DFT results

rev-vdW-DF2 run on reaction Zr(CH3O)(MeCp)(CH3)* → Zr(CH3O)(CH3)* + (MeCp)* on Al-terminated D023-ZrAl3(110) (remark: the barrier may be too low, as DFT didn't follow the whole path; a much lower path may exist) finished: Zr-C distance in the transition state (breaking bond) = 3.15 Å, magnitude of the transition state's imaginary frequency (rigid slab) = 18 cm-1, net Bader charge on the adsorbate in the transition state = -1.02 e, zero-point correction to the forward barrier = -0.08 eV